First-principles data

A Cl atom (bonded to Si, and to Rh of the surface; one of 2 alike) of intact adsorbed SiMe2Cl2 on bare Rh(111) surface (coverage 1.01 per nm²) was studied in r²SCAN on r²SCAN+rVV10 geometries (remark: at best metastable, as a reacted form is lower), where its ground-state Bader charge of Cl equals -0.73 e, its Q_Bader of Cl (final state, incl. core-hole charge) equals -0.11 e and its core-hole-induced increase in the adsorbate's Bader electron count (overestimates CT) equals 0.40.

A Cl atom (bonded to C; one of 2 alike) of intact adsorbed CCl4 on bare Cu(111) surface (coverage 1.14 per nm²) was studied in r²SCAN on r²SCAN+rVV10 geometries (remark: at best metastable, as a reacted form is lower; a charge-transfer final state, so the main line may lie higher), where its Q_Bader of Cl (final state, incl. core-hole charge) equals 0.16 e and its core-hole-induced increase in the adsorbate's Bader electron count (overestimates CT) equals 0.97.

A Cl atom (bonded to 3 Co of the surface; one of 4 alike) of reacted SnCl4 (split into Sn (on Co) and 4 × Cl (on Co)) on bare Co(0001) surface (coverage 1.19 per nm²) was studied in r²SCAN on r²SCAN+rVV10 geometries (remark: other products may be lower), where its ground-state Bader charge of Cl equals -0.54 e, its Q_Bader of Cl (final state, incl. core-hole charge) equals -0.04 e, its core-hole-induced increase in the adsorbate's Bader electron count (overestimates CT) equals 0.61 and its spread of initial-state Cl 2p3/2 binding-energy shifts over like sites (maximum minus minimum) equals 0.12 eV.

Within r²SCAN on r²SCAN+rVV10 geometries, a Cl atom (in Cl3Zr; bonded to Zr, and to Ge of the surface) of the adsorbed product of the step ZrCl4 → ZrCl3* + Cl* on clean Ge(100)-p(2×2) with buckled dimers (coverage 0.78 per nm²) (remark: the product may have lower forms) is found to have a ground-state Bader charge of Cl of -0.60 e, a Q_Bader of Cl (final state, incl. core-hole charge) of 0.01 e and a core-hole-induced increase in the adsorbate's Bader electron count (overestimates CT) of 0.35.

Within r²SCAN on r²SCAN+rVV10 geometries, a Cl atom (in a molecule with no bond to the surface; bonded to Cl; accepting an H bond from N) of intact adsorbed Cl2 on β-Si3N4(0001) with 6.0 NH2 and 6.0 NH per nm² (coverage 0.67 per nm²) (remark: less sure, as electrons probably drifted into a level that the hole pulls down; a charge-transfer final state, so the main line may lie higher) is found to have a Q_Bader of Cl (final state, incl. core-hole charge) of 0.28 e and a core-hole-induced increase in the adsorbate's Bader electron count (overestimates CT) of 0.55.

A Cl atom (bonded to W, and to Si of the surface; one of 2 alike) of intact adsorbed WOCl4 on adsorbate-free (111) surface of CoSi₂ with Si/Co/Si as its top three atomic layers (coverage 0.91 per nm²) was studied in r²SCAN on r²SCAN+rVV10 geometries (remark: partly dissociated, with a bond stretched by over 18%; at best metastable, as a reacted form is lower), where its ground-state Bader charge of Cl equals -0.61 e, its Q_Bader of Cl (final state, incl. core-hole charge) equals -0.04 e, its core-hole-induced increase in the adsorbate's Bader electron count (overestimates CT) equals 0.60 and its spread of initial-state Cl 2p3/2 binding-energy shifts over like sites (maximum minus minimum) equals 0.32 eV.

A Cl atom (in a molecule with no bond to the surface; bonded to W; one of 6 alike) of intact adsorbed WCl6 on a-SiO₂ functionalized with OH at 4.1 groups/nm² (coverage 0.69 per nm²) was studied in r²SCAN on r²SCAN+rVV10 geometries (remark: one small patch, and a learned potential made the glass; the surface is metastable, as it has a lower form; less sure, as electrons probably drifted into a level that the hole pulls down), where its Q_Bader of Cl (final state, incl. core-hole charge) equals 0.10 e and its core-hole-induced increase in the adsorbate's Bader electron count (overestimates CT) equals 0.08.

Within r²SCAN on r²SCAN+rVV10 geometries, a Cl atom (bonded to Si, and to Zr of the surface; one of 2 alike) of intact adsorbed SiCl4 on pristine monoclinic ZrO₂(1̄11) (coverage 0.75 per nm²) (remark: at best metastable, as a reacted form is lower) is found to have a ground-state Bader charge of Cl of -0.74 e, a Q_Bader of Cl (final state, incl. core-hole charge) of -0.02 e, a core-hole-induced increase in the adsorbate's Bader electron count (overestimates CT) of 0.17 and a spread of initial-state Cl 2p3/2 binding-energy shifts over like sites (maximum minus minimum) of 0.14 eV.

A Cl atom (in Cl3Ti; bonded to Ti) of the adsorbed product of the step TiCl4 → TiCl3* + Cl* on W(110), with half a layer of O in threefold hollows (2×1) (coverage 0.88 per nm²) was studied in r²SCAN on r²SCAN+rVV10 geometries (remark: the product may have lower forms), where its ground-state Bader charge of Cl equals -0.57 e, its Q_Bader of Cl (final state, incl. core-hole charge) equals 0.03 e and its core-hole-induced increase in the adsorbate's Bader electron count (overestimates CT) equals 0.74.

Within r²SCAN, Cl trapped at a vacancy of Ta in TaN (space group P-6m2) (Cl next to 6 N and 7 Ta) is found to have a QTAIM atomic charge q(Cl) of -0.51 e and a QTAIM atomic basin volume of Cl of 15.1 Å3.

Within r²SCAN on r²SCAN+rVV10 geometries, a Cl atom (in Cl3W; bonded to W) of the adsorbed product of the step WCl4* → WCl3* + Cl* (earlier: WCl5 dissociates at its bond to Cl) on bare Ir(111) surface (coverage 0.98 per nm²) (remark: the product may have lower forms) is found to have a ground-state Bader charge of Cl of -0.55 e.

A Cl atom (in Cl2HSi; bonded to Si; Cl-Si 2.07 Å) of reacted SiHCl3 (split into Cl2HSi (on O) and Cl (on Zn)) on fluorinated w-ZnO(101̄0), 11.9 F nm⁻² (coverage 0.75 per nm²) was studied in r²SCAN on r²SCAN+rVV10 geometries (remark: the surface is metastable, as it has a lower form; other products may be lower), where its ground-state Bader charge of Cl equals -0.71 e, its Q_Bader of Cl (final state, incl. core-hole charge) equals 0.02 e and its core-hole-induced increase in the adsorbate's Bader electron count (overestimates CT) equals 0.16.

The complex formed by a beryllium-on-silicon substitution and a chlorine-on-carbon substitution in 4H-SiC (4H polytype, charge -1, on the Si site with 4 C at 1.88 to 1.89 Å and the C site with 4 Si at 1.88 to 1.90 Å, atom: Cl with 3 Si at 2.20 to 2.64 Å and 1 Be at 2.22 Å, part of the defect) was studied in r²SCAN, where its ground-state Bader charge of Cl equals -0.91 e.

A Cl atom (in CH3AlCl; bonded to Al, and to Hf of the surface; accepting an H bond from O) of the adsorbed product of the step O-H* + AlMe2Cl → O-AlMeCl* + CH4 on hydroxylated monoclinic HfO₂ (001) facet with 7.6 μ-OH groups per nm² (coverage 0.95 per nm²) was studied in r²SCAN on r²SCAN+rVV10 geometries (remark: the product may have lower forms), where its ground-state Bader charge of Cl equals -0.78 e, its Q_Bader of Cl (final state, incl. core-hole charge) equals -0.02 e and its core-hole-induced increase in the adsorbate's Bader electron count (overestimates CT) equals 0.20.

A Cl atom (in AlCl2; bonded to Al; accepting an H bond from O; one of 2 alike) of the adsorbed product of the step O-H* + AlCl3 → O-AlCl2* + HCl on hydroxylated anatase TiO₂(001) surface (4.7 terminal OH/nm²) (coverage 0.78 per nm²) was studied in r²SCAN on r²SCAN+rVV10 geometries (remark: the real surface's full reconstruction is left out; the product may have lower forms), where its ground-state Bader charge of Cl equals -0.79 e, its Q_Bader of Cl (final state, incl. core-hole charge) equals 0.04 e, its core-hole-induced increase in the adsorbate's Bader electron count (overestimates CT) equals 0.14 and its spread of initial-state Cl 2p3/2 binding-energy shifts over like sites (maximum minus minimum) equals 0.07 eV.

Within r²SCAN on r²SCAN+rVV10 geometries, a Cl atom (in ClZr; bonded to Zr) of the adsorbed product of the step O-H* + (O)2ZrCl2* → (O)3ZrCl* + HCl (earlier: ZrCl4 binds at O-H and loses Cl as HCl, then the grafted group loses Cl as HCl to another O-H) on hydroxylated α-Al₂O₃(0001) surface with 15.3 bridging OH groups per nm² (coverage 0.73 per nm²) (remark: the product may have lower forms) is found to have a ground-state Bader charge of Cl of -0.73 e, a Q_Bader of Cl (final state, incl. core-hole charge) of 0.07 e and a core-hole-induced increase in the adsorbate's Bader electron count (overestimates CT) of 0.27.

Within r²SCAN on r²SCAN+rVV10 geometries, a Cl atom (bonded to W, and to Ti of the surface; Cl-W 2.41 Å, Cl-surface Ti 2.43 Å; one of 2 alike) of intact adsorbed WOCl4 on clean TiN(100) (coverage 0.86 per nm²) is found to have a ground-state Bader charge of Cl of -0.60 e, a Q_Bader of Cl (final state, incl. core-hole charge) of -0.03 e and a core-hole-induced increase in the adsorbate's Bader electron count (overestimates CT) of 0.68.

A Cl atom (bonded to Zr; accepting an H bond from O; one of 4 alike) of intact adsorbed ZrCl4 on MgO with a hydroxylated (111) face carrying bridging OH at an areal density of 13.1 nm⁻² (coverage 1.09 per nm²) was studied in r²SCAN on r²SCAN+rVV10 geometries, where its ground-state Bader charge of Cl equals -0.67 e, its Q_Bader of Cl (final state, incl. core-hole charge) equals 0.05 e, its core-hole-induced increase in the adsorbate's Bader electron count (overestimates CT) equals 0.18 and its spread of initial-state Cl 2p3/2 binding-energy shifts over like sites (maximum minus minimum) equals 0.07 eV.

Within r²SCAN, Cl on Se's site next to N on Se's site in zinc-blende ZnSe (space group F-43m) (charge 0, atom: Cl with 4 Zn at 2.52 to 3.16 Å, part of the defect) is found to have a ground-state Bader charge of Cl of -0.67 e.

A Cl atom (bonded to Mo) of intact adsorbed MoCl5 on bare Al(111) (coverage 0.91 per nm²) was studied in r²SCAN on r²SCAN+rVV10 geometries (remark: may be in another magnetic state), where its ground-state Bader charge of Cl equals -0.49 e.

A Cl atom (in Cl4W; bonded to W) of reacted WCl6 (split into Cl4W (on O and Ru) and 2 × Cl (on Ru)) on Ru(0001), with a quarter layer of O in hcp hollows (2×2) (coverage 0.99 per nm²) was studied in r²SCAN on r²SCAN+rVV10 geometries (remark: other products may be lower), where its ground-state Bader charge of Cl equals -0.52 e, its Q_Bader of Cl (final state, incl. core-hole charge) equals 0.03 e and its core-hole-induced increase in the adsorbate's Bader electron count (overestimates CT) equals 0.90.

Within r²SCAN, Cl migration by the interstitial mechanism in RuO2 (space group P42/mnm) (at rest Cl takes a site of O and pushes that atom out, at the highest saddle for diffusion along [001], Cl next to 5 O and 3 Ru, host O displaced off the lattice sites) (remark: run without spin, though r2SCAN would give the crystal moments) is found to have a QTAIM atomic charge q(Cl) of -0.01 e and a QTAIM atomic basin volume of Cl of 12.5 Å3.